Relaxed structures from a DFT study of Ti(OMe)4 adsorbed on bare monoclinic HfO2(-111)

They can include metastable forms and reference structures, such as a clean host or a free molecule. Learned potentials proposed many of the starting structures, and made any amorphous part.

A slab (C4H12Hf36O76Ti), relaxed in r2SCAN+rVV10 with the first 36 atoms held:
129
Lattice="11.8704 0 0 -4.9449 11.0328 0 0 0 33" pbc="T T F"
O 7.925 3.174 5
O 2.319 6.852 5
O -3.286 10.529 5
O 10.59 0.415 5.448
O 4.985 4.093 5.448
O -0.62 7.771 5.448
O 4.385 0.5 5.553
O -1.22 4.177 5.553
O 5.045 7.855 5.553
O 8.164 0.628 5.949
Hf 9.442 2.306 5.904
O 2.559 4.306 5.949
Hf 3.837 5.984 5.904
O -3.046 7.983 5.949
Hf -1.768 9.662 5.904
O 1.771 1.988 6.135
O 8.036 5.665 6.135
O 2.431 9.343 6.135
Hf 3.791 2.556 6.16
Hf -1.815 6.234 6.16
Hf 4.451 9.911 6.16
Hf 6.25 0.095 6.445
Hf 0.579 0.316 6.425
Hf 0.645 3.773 6.445
Hf 6.844 3.994 6.425
Hf 6.91 7.45 6.445
Hf 1.239 7.671 6.425
O 5.826 2.099 6.943
O 0.221 5.776 6.943
O 6.486 9.454 6.943
O -0.571 2.208 7.154
O 5.695 5.886 7.154
O 0.089 9.564 7.154
O 8.513 3.061 7.492
O 2.908 6.738 7.492
O -2.697 10.416 7.492
O 3.73 2.886 8.138
O -1.862 6.565 8.13
O 4.39 10.257 8.127
O 6.628 0.166 8.506
O 1.043 3.865 8.501
O 7.296 7.525 8.489
O 0.226 0.265 8.729
O 6.489 3.946 8.727
O 0.896 7.628 8.735
Hf -0.107 5.692 9.033
Hf 6.136 9.375 9.019
Hf 5.479 2.038 9.07
O -1.4 4.118 9.175
O 4.871 7.787 9.185
O 4.221 0.416 9.255
Hf -0.28 2.254 9.252
Hf 5.977 5.916 9.273
Hf 0.371 9.596 9.302
Hf 8.529 3.526 9.499
Hf 2.931 7.22 9.49
O -1.581 9.014 9.545
Hf -2.679 10.879 9.478
O 9.662 1.677 9.584
O 4.036 5.367 9.582
Hf 8.366 0.105 9.74
Hf -2.836 7.42 9.725
Hf 2.801 3.753 9.783
O 8.022 5.507 10.044
O 1.762 1.829 10.051
O 2.429 9.206 10.078
O 7.234 1.923 10.266
O 1.621 5.621 10.293
O -4.01 9.247 10.26
O -1.066 6.575 10.649
O 5.17 10.228 10.626
O 4.517 2.891 10.664
O -0.215 2.841 11.228
O 6.003 6.419 11.284
O 0.365 9.921 11.361
O 8.837 3.583 11.639
O 3.207 7.288 11.626
O -2.408 10.836 11.569
O 8.035 0.015 11.834
O -3.178 7.335 11.815
O 2.447 3.737 11.868
Hf 1.364 1.802 12.275
Hf 7.672 5.443 12.321
Hf 2.114 9.146 12.322
Hf -3.639 9.307 12.303
Hf 7.674 2.012 12.408
Hf 2.016 5.72 12.35
O 6.474 3.778 12.534
O 0.235 0.102 12.574
Hf -1.129 6.907 12.614
Hf 5.145 10.583 12.579
O 5.66 1.379 12.792
Hf 4.468 3.237 12.756
Hf -1.164 3.513 12.827
O 0.108 5.198 12.839
O 0.901 7.537 12.792
Hf -0.746 10.794 12.831
Hf 5.079 7.143 12.886
O 6.364 8.822 12.879
O 9.682 1.577 13.013
O 3.204 1.634 13.09
O -1.763 8.928 13.219
O 3.86 5.347 13.282
O -2.328 5.375 13.325
O 3.94 9.047 13.336
O 0.341 2.626 13.745
O 6.599 6.252 13.775
O 1.231 10.253 13.884
O 7.582 1.87 14.551
Ti 5.942 0.851 14.849
O 4.973 2.702 14.831
O 4.128 0.062 14.96
H 2.778 1.566 15.442
H 9.47 1.919 15.389
H 8.586 3.474 15.384
H 6.11 4.361 15.379
C 8.492 2.389 15.513
H -2.765 10.927 15.595
C 3.047 0.549 15.733
C 5.349 3.689 15.789
H 4.474 4.288 16.058
H 8.111 2.187 16.515
O 6.292 0.549 16.595
H 5.732 3.207 16.693
H 3.33 0.535 16.789
H 0.378 9.845 17.136
C 1.129 10.546 17.516
H 2.061 9.999 17.691
H 0.786 10.962 18.468

A slab (C4H12Hf36O76Ti), relaxed in r2SCAN+rVV10 with the first 36 atoms held:
129
Lattice="11.8704 0 0 -4.9449 11.0328 0 0 0 33" pbc="T T F"
O 7.925 3.174 5
O 2.319 6.852 5
O -3.286 10.529 5
O 10.59 0.415 5.448
O 4.985 4.093 5.448
O -0.62 7.771 5.448
O 4.385 0.5 5.553
O -1.22 4.177 5.553
O 5.045 7.855 5.553
O 8.164 0.628 5.949
Hf 9.442 2.306 5.904
O 2.559 4.306 5.949
Hf 3.837 5.984 5.904
O -3.046 7.983 5.949
Hf -1.768 9.662 5.904
O 1.771 1.988 6.135
O 8.036 5.665 6.135
O 2.431 9.343 6.135
Hf 3.791 2.556 6.16
Hf -1.815 6.234 6.16
Hf 4.451 9.911 6.16
Hf 6.25 0.095 6.445
Hf 0.579 0.316 6.425
Hf 0.645 3.773 6.445
Hf 6.844 3.994 6.425
Hf 6.91 7.45 6.445
Hf 1.239 7.671 6.425
O 5.826 2.099 6.943
O 0.221 5.776 6.943
O 6.486 9.454 6.943
O -0.571 2.208 7.154
O 5.695 5.886 7.154
O 0.089 9.564 7.154
O 8.513 3.061 7.492
O 2.908 6.738 7.492
O -2.697 10.416 7.492
O 3.729 2.902 8.138
O -1.869 6.564 8.121
O 4.395 10.236 8.129
O 6.636 0.17 8.499
O 1.041 3.851 8.504
O 7.286 7.538 8.492
O 0.233 0.269 8.729
O 6.489 3.946 8.735
O 0.892 7.614 8.734
Hf 5.473 2.033 9.04
Hf -0.104 5.694 9.033
Hf 6.144 9.376 9.028
O 4.217 0.424 9.191
O -1.382 4.107 9.212
O 4.871 7.785 9.227
Hf -0.282 2.239 9.269
Hf 5.979 5.922 9.295
Hf 0.376 9.587 9.267
Hf 8.538 3.541 9.487
Hf 2.931 7.191 9.518
Hf -2.668 10.9 9.492
O 9.637 1.668 9.551
O 4.042 5.347 9.594
O -1.571 9.032 9.559
Hf 8.37 0.08 9.726
Hf -2.841 7.44 9.716
Hf 2.783 3.751 9.787
O 8.031 5.52 10.033
O 1.766 1.845 10.076
O 2.433 9.173 10.058
O 7.222 1.925 10.264
O 1.618 5.593 10.293
O -3.998 9.274 10.27
O -1.104 6.59 10.601
O 5.192 10.262 10.637
O 4.511 2.853 10.658
O -0.29 2.638 11.286
O 6.004 6.396 11.305
O 0.404 10.05 11.281
O 8.837 3.562 11.603
O -2.383 10.893 11.59
O 3.213 7.235 11.709
O 8.024 0.015 11.804
O -3.173 7.367 11.814
O 2.462 3.691 11.913
Hf 7.608 2.003 12.308
Hf 7.663 5.456 12.323
Hf 2.078 9.132 12.337
Hf -3.587 9.368 12.315
Hf 1.408 1.787 12.355
Hf 1.95 5.691 12.413
O 6.499 3.771 12.613
O 0.007 5.13 12.61
Hf -1.175 6.887 12.566
O 0.831 7.471 12.63
Hf 5.128 10.639 12.592
O 0.241 0.127 12.677
Hf 4.497 3.128 12.705
Hf -1.213 3.474 12.833
O 5.716 1.428 12.852
Hf 5.125 7.26 12.931
O 6.374 8.874 12.868
Hf -0.542 10.773 12.867
O 9.458 1.604 13.236
O 3.991 5.262 13.223
O -1.751 8.961 13.244
O 3.255 1.563 13.32
O -2.345 5.358 13.338
O 3.943 9.14 13.3
O 0.329 2.66 13.777
O 6.68 6.313 13.771
O 0.991 9.928 13.786
O 1.92 5.497 14.624
O 4.544 3.511 14.905
Ti 3.745 5.262 15.131
O 4.428 7.013 15.068
H 0.331 6.66 15.224
H 0.088 4.88 15.318
H 5.368 1.724 15.5
C 0.794 5.697 15.469
C 4.684 2.486 15.881
H 4.644 8.878 15.879
H 6.075 7.807 16.008
H 3.715 2.021 16.079
C 4.985 7.857 16.065
H 1.113 5.72 16.511
H 5.091 2.902 16.804
O 3.536 5.092 16.908
H 4.649 7.532 17.052
C 3.365 4.729 18.243
H 2.862 3.76 18.315
H 4.334 4.658 18.745
H 2.759 5.478 18.763

A slab (C4H12Hf36O76Ti), relaxed in r2SCAN+rVV10 with the first 36 atoms held:
129
Lattice="11.8704 0 0 -4.9449 11.0328 0 0 0 33" pbc="T T F"
O 7.925 3.174 5
O 2.319 6.852 5
O -3.286 10.529 5
O 10.59 0.415 5.448
O 4.985 4.093 5.448
O -0.62 7.771 5.448
O 4.385 0.5 5.553
O -1.22 4.177 5.553
O 5.045 7.855 5.553
O 8.164 0.628 5.949
Hf 9.442 2.306 5.904
O 2.559 4.306 5.949
Hf 3.837 5.984 5.904
O -3.046 7.983 5.949
Hf -1.768 9.662 5.904
O 1.771 1.988 6.135
O 8.036 5.665 6.135
O 2.431 9.343 6.135
Hf 3.791 2.556 6.16
Hf -1.815 6.234 6.16
Hf 4.451 9.911 6.16
Hf 6.25 0.095 6.445
Hf 0.579 0.316 6.425
Hf 0.645 3.773 6.445
Hf 6.844 3.994 6.425
Hf 6.91 7.45 6.445
Hf 1.239 7.671 6.425
O 5.826 2.099 6.943
O 0.221 5.776 6.943
O 6.486 9.454 6.943
O -0.571 2.208 7.154
O 5.695 5.886 7.154
O 0.089 9.564 7.154
O 8.513 3.061 7.492
O 2.908 6.738 7.492
O -2.697 10.416 7.492
O 3.736 2.886 8.121
O -1.87 6.559 8.129
O 4.389 10.257 8.138
O 6.646 0.173 8.503
O 1.021 3.861 8.493
O 7.296 7.525 8.498
O 0.224 0.268 8.735
O 6.496 3.936 8.734
O 0.893 7.624 8.729
Hf 5.501 2.016 9.033
Hf -0.122 5.699 9.028
Hf 6.133 9.388 9.041
O 4.223 0.429 9.212
O -1.395 4.108 9.227
O 4.878 7.779 9.191
Hf -0.286 2.244 9.295
Hf 5.981 5.91 9.268
Hf 0.378 9.594 9.269
Hf 8.537 3.514 9.518
Hf 2.937 7.222 9.492
Hf -2.672 10.896 9.487
O 9.647 1.669 9.594
O 4.034 5.354 9.559
O -1.573 9.023 9.551
Hf 2.765 3.762 9.716
Hf -2.841 7.435 9.726
Hf 8.388 0.073 9.787
O 1.766 1.842 10.033
O 8.038 5.495 10.058
O 2.426 9.201 10.076
O 7.223 1.915 10.293
O 1.607 5.597 10.27
O -3.988 9.28 10.264
O 4.501 2.913 10.601
O -1.073 6.584 10.637
O 5.171 10.209 10.658
O -0.262 2.717 11.305
O 6.008 6.372 11.281
O 0.37 9.993 11.286
O 3.222 7.216 11.59
O -2.374 10.917 11.603
O 8.817 3.557 11.709
O 2.432 3.689 11.814
O -3.186 7.37 11.804
O 8.067 0.013 11.912
Hf 1.398 1.778 12.324
Hf 7.683 5.454 12.337
Hf 2.018 5.691 12.315
Hf -3.603 9.358 12.308
Hf 7.555 2.013 12.413
Hf 2.068 9.142 12.355
O 0.234 0.093 12.613
O 5.611 1.452 12.609
Hf 4.43 3.209 12.566
O 6.436 3.793 12.63
Hf -1.138 6.961 12.591
O 0.901 7.482 12.677
Hf 5.157 10.483 12.705
Hf -0.554 10.829 12.833
Hf -1.141 3.582 12.931
O 0.108 5.197 12.867
Hf 5.063 7.096 12.867
O 6.376 8.783 12.853
O 9.595 1.584 13.224
O 3.853 5.284 13.244
O -1.752 8.959 13.236
O 3.26 1.68 13.338
O -2.322 5.463 13.3
O 3.915 8.918 13.321
O 0.414 2.636 13.771
O 6.596 6.25 13.786
O 0.989 10.016 13.777
O 7.523 1.817 14.623
O 5.205 10.867 14.906
Ti 9.348 1.583 15.131
O 10.03 3.335 15.067
H 5.927 2.971 15.22
H 5.696 1.191 15.323
C 6.397 2.013 15.469
H 6.026 9.078 15.497
H -1.624 5.201 15.874
C 5.352 9.846 15.883
H -0.197 4.128 16.013
C -1.287 4.18 16.065
H 4.383 9.388 16.098
H 6.718 2.044 16.51
H 5.775 10.265 16.799
O 9.142 1.419 16.909
H -1.629 3.859 17.051
C 8.99 1.086 18.254
H 8.733 0.028 18.361
H 8.192 1.686 18.704
H 9.919 1.279 18.799

A slab (C4H12Hf36O76Ti), relaxed in r2SCAN+rVV10 with the first 36 atoms held:
129
Lattice="11.8704 0 0 -4.9449 11.0328 0 0 0 33" pbc="T T F"
O 7.925 3.174 5
O 2.319 6.852 5
O -3.286 10.529 5
O 10.59 0.415 5.448
O 4.985 4.093 5.448
O -0.62 7.771 5.448
O 4.385 0.5 5.553
O -1.22 4.177 5.553
O 5.045 7.855 5.553
O 8.164 0.628 5.949
Hf 9.442 2.306 5.904
O 2.559 4.306 5.949
Hf 3.837 5.984 5.904
O -3.046 7.983 5.949
Hf -1.768 9.662 5.904
O 1.771 1.988 6.135
O 8.036 5.665 6.135
O 2.431 9.343 6.135
Hf 3.791 2.556 6.16
Hf -1.815 6.234 6.16
Hf 4.451 9.911 6.16
Hf 6.25 0.095 6.445
Hf 0.579 0.316 6.425
Hf 0.645 3.773 6.445
Hf 6.844 3.994 6.425
Hf 6.91 7.45 6.445
Hf 1.239 7.671 6.425
O 5.826 2.099 6.943
O 0.221 5.776 6.943
O 6.486 9.454 6.943
O -0.571 2.208 7.154
O 5.695 5.886 7.154
O 0.089 9.564 7.154
O 8.513 3.061 7.492
O 2.908 6.738 7.492
O -2.697 10.416 7.492
O 3.73 2.885 8.138
O -1.862 6.565 8.13
O 4.39 10.257 8.127
O 6.628 0.166 8.506
O 1.043 3.865 8.501
O 7.296 7.525 8.489
O 0.226 0.265 8.729
O 6.489 3.946 8.727
O 0.896 7.628 8.735
Hf -0.107 5.691 9.033
Hf 6.136 9.375 9.019
Hf 5.479 2.037 9.07
O -1.4 4.118 9.175
O 4.871 7.786 9.185
O 4.221 0.416 9.255
Hf -0.28 2.254 9.252
Hf 5.977 5.915 9.272
Hf 0.371 9.596 9.302
Hf 8.529 3.526 9.499
Hf 2.931 7.219 9.49
O -1.581 9.014 9.544
Hf -2.679 10.879 9.478
O 9.662 1.677 9.584
O 4.036 5.366 9.581
Hf 8.366 0.105 9.74
Hf -2.836 7.42 9.725
Hf 2.801 3.753 9.783
O 8.022 5.506 10.044
O 1.762 1.829 10.051
O 2.429 9.206 10.078
O 7.234 1.923 10.266
O 1.621 5.621 10.293
O -4.01 9.247 10.26
O -1.066 6.575 10.649
O 5.17 10.227 10.626
O 4.517 2.891 10.664
O -0.216 2.841 11.228
O 6.003 6.418 11.284
O 0.365 9.92 11.361
O 8.836 3.583 11.639
O 3.206 7.287 11.626
O -2.409 10.836 11.569
O 8.035 0.015 11.834
O -3.178 7.334 11.814
O 2.447 3.737 11.868
Hf 1.363 1.801 12.276
Hf 7.671 5.442 12.321
Hf 2.114 9.145 12.321
Hf -3.639 9.307 12.303
Hf 7.673 2.011 12.408
Hf 2.016 5.719 12.35
O 6.474 3.777 12.534
O 0.235 0.101 12.575
Hf -1.129 6.906 12.614
Hf 5.145 10.582 12.579
O 5.66 1.378 12.791
Hf 4.468 3.236 12.756
Hf -1.165 3.512 12.827
O 0.108 5.197 12.839
O 0.901 7.536 12.792
Hf -0.747 10.794 12.83
Hf 5.079 7.143 12.886
O 6.363 8.822 12.879
O 9.682 1.577 13.013
O 3.204 1.633 13.09
O -1.763 8.928 13.218
O 3.86 5.347 13.282
O -2.328 5.375 13.325
O 3.94 9.046 13.336
O 0.34 2.625 13.745
O 6.599 6.252 13.775
O 1.232 10.252 13.883
O 7.582 1.869 14.551
Ti 5.942 0.849 14.848
O 4.973 2.7 14.831
O 4.128 0.06 14.959
H 2.784 1.566 15.448
H 9.47 1.916 15.388
H 8.586 3.471 15.387
H 6.117 4.353 15.38
C 8.492 2.385 15.514
H -2.768 10.929 15.586
C 3.047 0.546 15.732
C 5.351 3.686 15.788
H 4.479 4.291 16.054
H 8.112 2.18 16.516
O 6.296 0.537 16.592
H 5.728 3.205 16.695
H 3.327 0.52 16.789
H 0.388 9.821 17.106
C 1.141 10.515 17.494
H 2.074 9.966 17.65
H 0.805 10.912 18.457

The free adsorbate (C4H12O4Ti), relaxed in r2SCAN+rVV10:
21
C4H12O4Ti
Ti 0.001 0.001 -0.019
C -2.55 -1.128 -1.204
O -1.205 -1.077 -0.817
H -3.105 -0.264 -0.823
H -2.626 -1.139 -2.296
H -3.014 -2.039 -0.816
C 0.549 -2.024 2.175
O 0.666 -0.844 1.429
H 0.107 -1.809 3.152
H 1.538 -2.463 2.333
H -0.08 -2.758 1.659
C 2.748 0.223 -1.282
O 1.364 0.383 -1.136
H 2.963 -0.463 -2.107
H 3.199 -0.177 -0.367
H 3.212 1.188 -1.506
C -0.748 2.928 0.318
O -0.819 1.536 0.453
H -0.015 3.215 -0.444
H -0.461 3.385 1.27
H -1.725 3.323 0.026
